Simulation summary

## MgCdZnSe3 (space group P1, No. 1)
DFT (PBEsol) results
lowest ω_opt(Γ) (< 0 if imaginary): 41.16 1/cm
mean electronic dielectric constant ε_∞: 6.443
orientationally averaged refractive index in the long-wavelength limit: 2.538

## MnFeSe2 (space group P-4m2, No. 115)
hybrid DFT (HSE06) results
mean density of states in a window of roughly ±0.2 eV centred on E_F: 0.236 states/eV per atom
spin polarization near the Fermi level: 95.61 %
largest on-site spin moment: 3.986 Bohr magnetons

## SrHfCuAs2 (space group I-4m2, No. 119)
DFT (PBEsol) results
bulk modulus: 65 GPa

## CuAl3Ga2O8 (space group Imm2, No. 44)
DFT (LDA) results
remark: doubtful: it includes the strain energy of another functional's geometry
E_f: -2.5 eV atom⁻¹

## Ga3PO7 (space group R3m, No. 160)
DFT (LDA) results
computed smallest valence-to-conduction band gap at the same k-point: 3.434 eV

## Sr2PbSnO (space group P4/mmm)
MACE-MPA-0 (machine-learned potential) results
bulk modulus: 47 GPa

## K2Cd2OSe2 (space group C2/m, No. 12), +3% biaxial strain in the (010) plane
hybrid DFT (HSE06) results
computed smallest valence-to-conduction band gap at the same k-point: 2.068 eV
strain-induced change in total energy: 7.638 meV/atom
mean in-plane stress (negative in compression): 1.520 GPa

## Sc2Pd3Pt (space group R-3m, No. 166)
SevenNet-l3i5 (machine-learned potential) results
elastic constant C44: 36.88 GPa
isotropic Poisson ratio (VRH): 0.389
aggregate compressional wave velocity V_P: 4.627 km s⁻¹
transverse elastic wave velocity in the polycrystal: 1.970 km s⁻¹
Θ_D (elastic): 255.0 K

## MgSeF (space group C2/m, No. 12)
mTASK results
computed electronic band gap: 0.0 eV

## PH2F3 (space group Cmcm), at 1 GPa
rVV10 results
remark: without LO-TO splitting
highest Γ-point phonon frequency: 2589 1/cm

## NaCu3S2 (space group P-3m1)
DSH results
computed electronic band gap: 2.7 eV

## iron monosulfide (space group P4/nmm, No. 129)
HSE06+D3(BJ) results
lowest ω_opt(Γ) (< 0 if imaginary): 271.8 1/cm

## Os3RuSe8 (space group R-3, No. 148)
DFT (r2SCAN) results
transverse elastic wave velocity in the polycrystal: 3.357 km s⁻¹
Θ_D (elastic): 423.5 K

## YAlF6 (space group Fm-3m, No. 225)
DFT (r2SCAN) results
cell volume per atom: 16 Å^3/atom

## cubic rubidium magnesium trichloride, +1% biaxial strain in the (110) plane
PBEsol+D3 results
strain-induced change in total energy: 0.792 meV/atom
mean in-plane stress (negative in compression): 0.758 GPa

## Ca2MgO3 (space group Immm, No. 71), at 4.5 GPa
r2SCAN+D4 results
remark: without LO-TO splitting
highest Γ-point phonon frequency: 502 1/cm

## ordered MgSe0.25Te0.75 (space group R3m, No. 160)
hybrid DFT (HSE06) results
lowest ω_opt(Γ) (< 0 if imaginary): 32.65 1/cm

## Mo2Ru2CoIrSi6 (space group Fmm2, No. 42)
PET-OMAD-S (machine-learned potential) results
remark: without LO-TO splitting
highest Γ-point phonon frequency: 379 1/cm

## Mg3CdO4 (space group Pmmm), +1.5% uniaxial strain along [100], other dimensions held
DFT (r2SCAN) results
mean distance to the closest neighbouring atom: 2.135 Å
smallest first-neighbour distance of magnesium: 2.083 Å
longest Mg–X distance (X = first-shell neighbor): 2.241 Å

## RhMn (space group R-3m, No. 166)
DFT (PBEsol) results
remark: not the ground state; doubtful
lowest ω_opt(Γ) (< 0 if imaginary): 104.0 1/cm

## strontium zincate (space group R-3m, No. 166), +2.4% biaxial strain in the (0001) plane, other dimensions held
DFT (PBEsol) results
strain-induced change in total energy: 6.363 meV/atom
mean in-plane stress (negative in compression): 2.600 GPa

## ZnSc3Ru2 (space group P4/mmm, No. 123)
vdW-DF2 results
mean density of states in a window of roughly ±0.2 eV centred on E_F: 0.689 states/eV per atom

## Ti6C (space group P-31m)
GFN1-xTB (tight binding) results
remark: without LO-TO splitting
highest Γ-point phonon frequency: 448 1/cm

## K5AuO2Te (space group P4/mmm, No. 123)
hybrid DFT (HSE06) results
remark: without LO-TO splitting
highest Γ-point phonon frequency: 597 1/cm